First-principles data

NbMo [Cmmm, No. 65] by phonons alone in r2SCAN, at 300 K → electron λ_mfp (300 K, r2SCAN, any SOC correction applied) 13.5 nm, ρph(300 K) from r2SCAN with any SOC correction 5.30 μΩ·cm
ScTi2N2 [Immm, No. 71] by phonons alone in r2SCAN, at 300 K → electron λ_mfp (300 K, r2SCAN, any SOC correction applied) 5.6 nm, resistivity due to electron-phonon scattering at 300 K 26.48 μΩ·cm